First-principles data

formula & space group & system & theory & calculated energy gap [eV] \\
\hline
Y2NBr3 & #72 & under 4.5 GPa & PBE0@PBE & 5.0 \\